DFT results

As measured, MgGeP2 (sphalerite, F-43m) has a density of 2.92 g/cm³ (298 K, X-ray). r2SCAN predicts that MgGeP2 (R-3m) has a calculated density of 3.732 g/cm³, a mean NN distance of 2.565 Å, a lattice parameter along the a axis of 3.592 Å, a c-axis length of 18.98 Å and an average of the 6 shortest interatomic distances from the P site of 2.611 Å.
PBE gives K<sub>4</sub>ZnSbAs (R3m, No. 160) a calculated density of 2.440 g/cm³, a mean NN distance of 3.025 Å, a lattice parameter along the a axis of 5.925 Å, a c-axis length of 28.10 Å and a Sb-site bond distance averaged over the first neighbor shell of 2.514 Å.
PBE predicts that AuPd<sub>3</sub> (R-3m, No. 166) has a calculated density of 13.42 g/cm³, a mean NN distance of 2.797 Å, a lattice parameter along the a axis of 2.826 Å, a c-axis length of 27.70 Å and an average of the 12 shortest interatomic distances from the Pd site of 2.820 Å.
rev-vdW-DF2 predicts that PbCdS2 (P3m1) has a calculated density of 6.258 g/cm³, a mean NN distance of 2.656 Å, a lattice parameter along the a axis of 4.021 Å, a c-axis length of 14.54 Å and a Cd-site bond distance averaged over the first neighbor shell of 2.585 Å.
PBE predicts that BiRuLa<sub>2</sub>O<sub>6</sub> (R3, No. 146) (at 5 GPa) has a calculated density of 7.957 g/cm³, a mean NN distance of 2.145 Å, a smallest first-neighbour distance of lanthanum of 2.373 Å and a largest La–ligand distance in the first coordination shell of 2.588 Å.
r2SCAN predicts that AgNi3Al4 (P4/mmm) has a calculated density of 6.357 g/cm³, a mean NN distance of 2.513 Å, a lattice parameter along the a axis of 2.867 Å, a c-axis length of 12.46 Å and an average of the 14 shortest interatomic distances from the Ag site of 2.911 Å.
In experiments on BaZrO3 (Pm-3m), the density is 6.24 g/cm³ (cubic perovskite) and a = 4.19 Å. PBE predicts that cubic perovskite BaZrO<sub>3</sub> has a calculated density of 6.077 g/cm³, a mean NN distance of 2.289 Å, a lattice parameter along the a axis of 4.228 Å and an average of the 6 shortest interatomic distances from the Zr site of 2.114 Å.
PBE+D3(BJ) gives BiI (Pm-3m) a calculated density of 8.859 g/cm³, a mean NN distance of 3.445 Å, a lattice parameter along the a axis of 3.978 Å and a minimum Bi–neighbor distance d<sub>min</sub> of 3.445 Å.
PBEsol predicts that Zr<sub>4</sub>Fe<sub>6</sub>AlSb (P-3m1, No. 164) (spins alternating (0001) planes) has a calculated density of 7.860 g/cm³ and a mean NN distance of 2.581 Å.
Experimentally, InSe (phase not stated) has a density of 5.55 g/cm³. PBEsol gives InSe (Pnnm, No. 58) a calculated density of 6.307 g/cm³, a mean NN distance of 2.644 Å, a lattice parameter along the a axis of 4.471 Å, a unit-cell parameter b of 11.05 Å, a c-axis length of 4.130 Å and an average of the 3 shortest interatomic distances from the Se site of 2.690 Å.
As measured, CdTe (F-43m) has a density of 5.86 g/cm³ (300 K). PBEsol predicts that rock-salt CdTe (Fm-3m) has a calculated density of 7.441 g/cm³, a mean NN distance of 2.992 Å, a lattice parameter along the a axis of 5.984 Å and an average of the 6 shortest interatomic distances from the Cd site of 2.992 Å.
PBE gives In3AlP2As2 (R3m) a calculated density of 4.582 g/cm³, a mean NN distance of 2.529 Å, a lattice parameter along the a axis of 4.212 Å, a c-axis length of 41.28 Å and an average of the 4 shortest interatomic distances from the Al site of 2.503 Å.
PBE predicts that RuIr<sub>3</sub>Si<sub>8</sub> (C2/m, No. 12) has a calculated density of 8.045 g/cm³, a mean NN distance of 2.461 Å, a lattice parameter along the a axis of 13.41 Å, a unit-cell parameter b of 4.026 Å, a c-axis length of 7.004 Å and a conventional unit-cell parameter β of 99.84 °.
PBE gives Ti<sub>2</sub>CN (R-3m, No. 166) a calculated density of 5.108 g/cm³, a mean NN distance of 2.144 Å, a lattice parameter along the a axis of 3.033 Å, a c-axis length of 14.91 Å and an average of the 6 shortest interatomic distances from the Ti site of 2.147 Å.
PBEsol predicts that LiPb<sub>2</sub>ReO<sub>6</sub> (Fm-3m, No. 225) has a calculated density of 9.514 g/cm³, a mean NN distance of 2.086 Å, a lattice parameter along the a axis of 7.890 Å and an average of the 6 shortest interatomic distances from the Li site of 2.056 Å.
PBE+D3(BJ) predicts that ZrPbTe<sub>4</sub> (Cmc2<sub>1</sub>, No. 36) has a calculated density of 7.228 g/cm³, a mean NN distance of 2.878 Å, a lattice parameter along the a axis of 4.044 Å, a unit-cell parameter b of 15.92 Å, a c-axis length of 11.55 Å and an average of the 4 shortest interatomic distances from the Pb site of 2.978 Å.
PBE gives TiSiC<sub>2</sub> (P6<sub>3</sub>mc, No. 186) a calculated density of 3.510 g/cm³ and a mean NN distance of 1.940 Å.
PBEsol predicts that WS<sub>3</sub> (P4/nmm, No. 129) has a calculated density of 3.981 g/cm³, a mean NN distance of 2.210 Å, a lattice parameter along the a axis of 6.295 Å, a c-axis length of 5.895 Å and a S-site bond distance averaged over the first neighbor shell of 2.266 Å.
Experiment gives CdO (rock salt, Fm-3m) a density of 8.2386 g/cm³ (300 K, X-ray density). PBEsol gives wurtzite CdO a calculated density of 6.573 g/cm³, a mean NN distance of 2.189 Å, a lattice parameter along the a axis of 3.635 Å, a c-axis length of 5.670 Å and an average of the 4 shortest interatomic distances from the Cd site of 2.195 Å.
PBE+D3(BJ) predicts that MoSSe (P-6m2) has a calculated density of 6.205 g/cm³, a mean NN distance of 2.464 Å, a lattice parameter along the a axis of 3.211 Å, a c-axis length of 12.41 Å and an average of the 6 shortest interatomic distances from the Mo site of 2.464 Å.
In experiments on CoFe (Pm-3m), the density is 8.2 g/cm³ (wairauite). PBE gives B2 CoFe (remark: doubtful: the cells may differ in a second way, such as a distortion that only some of them made, so their differences needn't come from the stated change) a calculated density of 8.275 g/cm³ and a mean NN distance of 2.464 Å.
PBE predicts that ordered Sc<sub>0.5</sub>Al<sub>0.5</sub>N (C2/m, No. 12) has a calculated density of 3.536 g/cm³, a mean NN distance of 1.979 Å, a lattice parameter along the a axis of 10.61 Å, a unit-cell parameter b of 3.487 Å, a c-axis length of 6.206 Å and a conventional unit-cell parameter β of 125.1 °.
PBEsol predicts that Ge<sub>5</sub>C<sub>3</sub> (Pmm2, No. 25) has a calculated density of 5.893 g/cm³, a mean NN distance of 2.049 Å, a lattice parameter along the a axis of 3.329 Å, a unit-cell parameter b of 6.972 Å, a c-axis length of 4.846 Å and an average of the 4 shortest interatomic distances from the C site of 2.021 Å.
PBEsol predicts that ordered Zr<sub>0.5</sub>Ti<sub>0.5</sub>Si (Cmmm, No. 65) has a calculated density of 5.123 g/cm³, a mean NN distance of 2.635 Å, a lattice parameter along the a axis of 3.753 Å, a unit-cell parameter b of 4.427 Å, a c-axis length of 7.619 Å and an average of the 12 shortest interatomic distances from the Zr site of 2.883 Å.